Mo-W-Co-Ni compound MoWCoNi (P4/mmm), 2/2 SL; PBEsol+DMFT; largest lasting moment of a d shell in the paramagnet 0.491 μB; largest instantaneous moment of a d shell 1.754 μB; mass enhancement of the quasiparticles 1.532
Mn2Mo2Fe (P4/m), 1 + 1 superlattice; PBEsol+DMFT; largest lasting moment of a d shell in the paramagnet 2.094 μB; largest instantaneous moment of a d shell 2.495 μB
Ti-Mn-Co-Sn compound TiMnCo4Sn2 (P4/mmm), 1/1 SL; PBEsol+DMFT; largest lasting moment of a d shell in the paramagnet 3.552 μB; largest instantaneous moment of a d shell 3.702 μB
Mn2SSe2, 2D slab, bilayer, parallel stacking, Se over Se; PBEsol+DMFT; largest lasting moment of a d shell in the paramagnet 3.811 μB; largest instantaneous moment of a d shell 3.952 μB
Ti-Fe-Ir compound Ti4Fe3Ir (P4/mmm); PBEsol+DMFT; largest lasting moment of a d shell in the paramagnet 0.340 μB; largest instantaneous moment of a d shell 1.694 μB; mass enhancement of the quasiparticles 1.404
nickel tin antimonide NiSnSb2 (P3m1); PBEsol+DMFT; largest lasting moment of a d shell in the paramagnet 0.115 μB; largest instantaneous moment of a d shell 0.998 μB; mass enhancement of the quasiparticles 1.289
Pt-Co-Ni compound Pt4CoNi (P4/mmm), 1/1 SL; PBEsol+DMFT; largest lasting moment of a d shell in the paramagnet 1.305 μB; largest instantaneous moment of a d shell 1.792 μB; mass enhancement of the quasiparticles 2.077
Ti-Co-Pt compound TiCo2Pt (P4/mmm); PBEsol+DMFT; largest lasting moment of a d shell in the paramagnet 0.323 μB; largest instantaneous moment of a d shell 1.593 μB; mass enhancement of the quasiparticles 1.562
nickel silicide NiSi (Pmmn); PBEsol+DMFT; largest lasting moment of a d shell in the paramagnet 0.015 μB; largest instantaneous moment of a d shell 0.969 μB; mass enhancement of the quasiparticles 1.112
manganese iron nickel silicide MnFeNi4Si2 (P4/mmm); PBEsol+DMFT; largest lasting moment of a d shell in the paramagnet 3.011 μB; largest instantaneous moment of a d shell 3.266 μB
W-Fe compound WFe3 (Cmcm); PBEsol+DMFT; largest lasting moment of a d shell in the paramagnet 2.117 μB; largest instantaneous moment of a d shell 2.519 μB
AuCoCaSiGe (P-4m2), 2/2 SL; PBEsol+DMFT; largest lasting moment of a d shell in the paramagnet 0.714 μB; largest instantaneous moment of a d shell 1.504 μB; mass enhancement of the quasiparticles 2.097
MnCaSbH (P4/nmm); PBEsol+DMFT (remark: not the ground state); largest lasting moment of a d shell in the paramagnet 2.994 μB; largest instantaneous moment of a d shell 3.280 μB
CoLaGeP (P4/nmm); PBEsol+DMFT; largest lasting moment of a d shell in the paramagnet 0.226 μB; largest instantaneous moment of a d shell 1.426 μB; mass enhancement of the quasiparticles 1.289
Ta-Nb-Pt compound Ta3Nb3Pt2 (R32), 1/1 SL; PBEsol+DMFT; largest lasting moment of a d shell in the paramagnet 0.142 μB; largest instantaneous moment of a d shell 1.731 μB; mass enhancement of the quasiparticles 1.068
RuCoCuAl (P4mm); PBEsol+DMFT; largest lasting moment of a d shell in the paramagnet 0.507 μB; largest instantaneous moment of a d shell 1.496 μB; mass enhancement of the quasiparticles 1.609
Pt-Rh-In compound PtRhIn4 (Pmmn), 2/2 SL; PBEsol+DMFT; largest lasting moment of a d shell in the paramagnet 0.000 μB; largest instantaneous moment of a d shell 1.103 μB; mass enhancement of the quasiparticles 1.031
LaCoNi (Imma); PBEsol+DMFT; largest lasting moment of a d shell in the paramagnet 0.419 μB; largest instantaneous moment of a d shell 1.492 μB; mass enhancement of the quasiparticles 1.778
Pt-Pd-Fe-Co compound Pt2Pd2Fe3Co3 (Pmm2), 1/1 SL; PBEsol+DMFT; largest lasting moment of a d shell in the paramagnet 2.505 μB; largest instantaneous moment of a d shell 2.761 μB
Ta4ReWMn2 (Pmm2); PBEsol+DMFT; largest lasting moment of a d shell in the paramagnet 0.158 μB; largest instantaneous moment of a d shell 1.816 μB; mass enhancement of the quasiparticles 1.149
Hf3Nb3Sn2 (R32), 1 + 1 superlattice; PBEsol+DMFT; largest lasting moment of a d shell in the paramagnet 0.190 μB; largest instantaneous moment of a d shell 1.764 μB; mass enhancement of the quasiparticles 1.091
FeNi2 (P-3m1); PBEsol+DMFT; largest lasting moment of a d shell in the paramagnet 1.896 μB; largest instantaneous moment of a d shell 2.417 μB
Hf-Cr-Cu compound HfCrCu6 (P4/mmm), 1/1 SL; PBEsol+DMFT; largest lasting moment of a d shell in the paramagnet 4.240 μB; largest instantaneous moment of a d shell 4.333 μB
manganese chromium sulfide MnCrS4 (P-6m2), 1/1 SL; PBEsol+DMFT; largest lasting moment of a d shell in the paramagnet 1.344 μB; largest instantaneous moment of a d shell 2.257 μB; mass enhancement of the quasiparticles 2.936
iron nickel carbide Fe3Ni3C2 (P321), 1/1 SL; PBEsol+DMFT; largest lasting moment of a d shell in the paramagnet 1.082 μB; largest instantaneous moment of a d shell 2.038 μB; mass enhancement of the quasiparticles 2.320
Cu3Au-type MnNi3; PBEsol+DMFT; largest lasting moment of a d shell in the paramagnet 3.341 μB; largest instantaneous moment of a d shell 3.543 μB
alpha-MoB2 (P6/mmm); PBEsol+DMFT; largest lasting moment of a d shell in the paramagnet 0.148 μB; largest instantaneous moment of a d shell 1.746 μB; mass enhancement of the quasiparticles 1.132
La2Ir3NiP4 (P-4m2); PBEsol+DMFT; largest lasting moment of a d shell in the paramagnet 0.115 μB; largest instantaneous moment of a d shell 0.996 μB; mass enhancement of the quasiparticles 1.096
NbMoCN (P-6m2), 4 + 4 superlattice; PBEsol+DMFT; largest lasting moment of a d shell in the paramagnet 0.201 μB; largest instantaneous moment of a d shell 1.739 μB; mass enhancement of the quasiparticles 1.149
Mo-Rh compound MoRh (P4/mmm); PBEsol+DMFT; largest lasting moment of a d shell in the paramagnet 0.098 μB; largest instantaneous moment of a d shell 1.776 μB; mass enhancement of the quasiparticles 1.135
Ir-Rh-Co compound IrRhCo8 (P2/m), 1/1 SL; PBEsol+DMFT; largest lasting moment of a d shell in the paramagnet 0.739 μB; largest instantaneous moment of a d shell 1.623 μB; mass enhancement of the quasiparticles 1.996
Y4PdPtAl2 (Pmm2), 1 + 1 superlattice; PBEsol+DMFT; largest lasting moment of a d shell in the paramagnet 0.020 μB; largest instantaneous moment of a d shell 0.746 μB; mass enhancement of the quasiparticles 1.001